DFT results

- amorphous SiO2 of ordinary density, built by bond switching, reaction Si-O + H2 → Si-H + H-O of one molecule with one Si-O bond, at one 1.64 Å bond picked for a low transition state, with the attacked Si bonded to 4 O, and the leaving O to 2 Si at an angle of 129° to the bond, in the product: r2SCAN+rVV10 (remark: the glass is a bond-switching model) partial charge of the attacked silicon from Bader analysis 3.10 e, Bader charge of the leaving oxygen -1.47 e, Bader charge on the attacking H atom of the molecule -0.64 e, Bader charge on the transferred H atom 0.66 e